{"formula": "interstitial H near the interface of amorphous HfO2 on amorphous Al2O3", "case": "4.5 Å into the amorphous HfO2 from interface 2, bonded to 1 O at charge +1, bonded to 2 Hf at charge -1", "xc": "HSE06", "remark": "one site in one model; a metastable level; the H stays a proton, with its electrons on the stack's own atoms; not converged with the cell's size; this method missed its lab check; includes rebonding", "total mass-weighted displacement, 0/-1 [amu^½ Å]": 17.0}